r2SCAN gives Ti3RuC3 [P4/mmm] a formation enthalpy of -0.72 eV per atom.
r2SCAN gives NiIrB [Fdd2] a formation enthalpy of -0.22 eV per atom.
In the lab, Sr2MnReO6 (double perovskite, P21/c) shows a saturation moment per atom of 0.28 μB (4.2 K, at 5 T). r2SCAN predicts that Sr2MnReO6 [I4/mmm] has a net magnetic moment μ of 0.22 μB per atom.
r2SCAN+U gives CuNiMn3O8 [R3m] a V/N of 10.6 Å3/atom.
r2SCAN gives ZrNiGe [P63mc] a formation enthalpy of -0.82 eV per atom.
In experiments on CuFe2O4 (spinel), the density is 5.42 g/cm³ (293 K). r2SCAN gives CuFe2O4 [R3m] a mass density of 5.43 g/cm3, an energy above the convex hull of competing phases of 81 meV/atom, a cohesive energy of 4.86 eV per atom and a density of states at the Fermi energy of 0.08 per eV per atom.
r2SCAN+U predicts that Na2GeO3 (sodium metagermanate) [Cmc2_1] has a net magnetic moment μ of 0.00 μB per atom.
r2SCAN+D4 predicts that Cl2O4 [P212121] has a formation enthalpy of 0.15 eV per atom.